DFT results

- amorphous Y37Al36Hf27 oxynitride with 15% N: r²SCAN+rVV10 (remark: a learned potential made the glass) density 5.968 g/cm³, Young's modulus 137 GPa, mean coordination of the cations 5.58, mean bond length 2.121 Å, formation energy -3.28 eV/atom
- amorphous Ge31As14Se55: r²SCAN+rVV10 (remark: a learned potential made the glass) density 4.482 g/cm³, Young's modulus 23.3 GPa, mean coordination 2.74, mean bond length 2.413 Å, formation energy -0.143 eV/atom
- a-(MgO)0.711(Al2O3)0.111(SiO2)0.178: a learned potential density 2.851 g/cm³, number density 85.07 atoms/nm³, mean coordination of the cations 4.573
- a-(SiO2)0.84(BaO)0.16: r²SCAN+rVV10 (remark: a learned potential made the glass) density 2.898 g/cm³, Young's modulus 56.1 GPa, mean coordination of the cations 4.51, mean bond length 1.942 Å, formation energy -3.04 eV/atom
- a-Sb39Te61: r²SCAN+rVV10 (remark: a learned potential made the glass) density 5.852 g/cm³, Young's modulus 21.2 GPa, mean coordination 2.64, mean bond length 2.892 Å, formation energy 0.00706 eV/atom
- a-(Bi2O3)0.149(GeO2)0.103(TeO2)0.747: r²SCAN+rVV10 (remark: a learned potential made the glass) density 6.268 g/cm³, Young's modulus 44.5 GPa, mean coordination of the cations 4.53, mean bond length 2.079 Å, formation energy -1.23 eV/atom
- amorphous Ge24Se55Te21: r²SCAN+rVV10 (remark: a learned potential made the glass) density 4.544 g/cm³, Young's modulus 15.7 GPa, mean coordination 2.49, mean bond length 2.452 Å, formation energy -0.116 eV/atom
- a-(HfO2)0.78(Al2O3)0.22: r²SCAN+rVV10 (remark: a learned potential made the glass) density 7.642 g/cm³, Young's modulus 148 GPa, mean coordination of the cations 5.69, mean bond length 2.023 Å, formation energy -3.55 eV/atom
- amorphous Al70Sr30 oxide: r²SCAN+rVV10 (remark: a learned potential made the glass) density 3.541 g/cm³, Young's modulus 100 GPa, mean coordination of the cations 5.05, mean bond length 2.115 Å, formation energy -3.26 eV/atom
- amorphous Sn54In37Mg9 oxide: r²SCAN+rVV10 (remark: a learned potential made the glass) density 6.536 g/cm³, Young's modulus 124 GPa, mean coordination of the cations 5.77, mean bond length 2.102 Å, formation energy -1.85 eV/atom
- a-Si0.61Ba0.25Al0.14O0.911N0.513: r²SCAN+rVV10 (remark: a learned potential made the glass) density 3.605 g/cm³, Young's modulus 86.3 GPa, mean coordination of the cations 4.91, mean bond length 2.162 Å, formation energy -2.39 eV/atom
- amorphous Hf74Si26 oxynitride with 15% N: r²SCAN+rVV10 (remark: a learned potential made the glass) density 7.884 g/cm³, Young's modulus 143 GPa, mean coordination of the cations 5.67, mean bond length 2.035 Å, formation energy -3.19 eV/atom
- a-Al0.55Si0.3La0.15O1.081N0.38: r²SCAN+rVV10 (remark: a learned potential made the glass) density 3.649 g/cm³, Young's modulus 117 GPa, mean coordination of the cations 4.56, mean bond length 1.952 Å, formation energy -2.69 eV/atom
- a-(La2O3)0.324(SiO2)0.529(Ta2O5)0.096(Al2O3)0.051: a learned potential density 5.067 g/cm³, number density 68.26 atoms/nm³, mean coordination of the cations 5.706
- a-(ZnO)0.622(GeO2)0.267(In2O3)0.111: r²SCAN+rVV10 (remark: a learned potential made the glass) density 5.516 g/cm³, Young's modulus 86.7 GPa, mean coordination of the cations 4.52, mean bond length 1.978 Å, formation energy -1.67 eV/atom
- amorphous Si62B31Y7 oxide: r²SCAN+rVV10 (remark: a learned potential made the glass) density 2.331 g/cm³, Young's modulus 53.1 GPa, mean coordination of the cations 3.85, mean bond length 1.631 Å, formation energy -2.90 eV/atom
- Ni67Co8P25 amorphous alloy: r²SCAN (remark: a learned potential made the glass) density 7.919 g/cm³, mean coordination 11.6, mean bond length 2.456 Å, formation energy -0.325 eV/atom
- amorphous 66.7SiO2-15.3Na2O-14P2O5-4Al2O3 (mol%): r²SCAN+rVV10 (remark: a learned potential made the glass) density 2.344 g/cm³, Young's modulus 46.5 GPa, mean coordination of the cations 4.23, mean bond length 1.828 Å, formation energy -2.76 eV/atom
- a-(ZrO2)0.56(HfO2)0.44: r²SCAN+rVV10 (remark: a learned potential made the glass) density 7.278 g/cm³, Young's modulus 142 GPa, mean coordination of the cations 6.55, mean bond length 2.126 Å, formation energy -3.68 eV/atom
- a-Si0.58Al0.15B0.14Sr0.13O0.562N0.776: r²SCAN+rVV10 (remark: a learned potential made the glass) density 3.019 g/cm³, Young's modulus 138 GPa, mean coordination of the cations 4.30, mean bond length 1.917 Å, formation energy -1.89 eV/atom
- a-Mo44W12Al7N37: r²SCAN (remark: a learned potential made the glass) density 9.465 g/cm³, mean coordination 9.27, mean bond length 2.584 Å, formation energy -0.167 eV/atom
- amorphous In91Si9 oxide: r²SCAN+rVV10 (remark: a learned potential made the glass) density 6.520 g/cm³, Young's modulus 104 GPa, mean coordination of the cations 5.49, mean bond length 2.123 Å, formation energy -1.90 eV/atom
- a-(HfO2)0.5(ZrO2)0.364(Al2O3)0.091(Ta2O5)0.045: r²SCAN+rVV10 (remark: a learned potential made the glass) density 7.288 g/cm³, Young's modulus 150 GPa, mean coordination of the cations 6.20, mean bond length 2.073 Å, formation energy -3.57 eV/atom
- amorphous Y30Ta26Ti26Al18 oxide: r²SCAN+rVV10 (remark: a learned potential made the glass) density 5.647 g/cm³, Young's modulus 118 GPa, mean coordination of the cations 5.92, mean bond length 2.075 Å, formation energy -3.39 eV/atom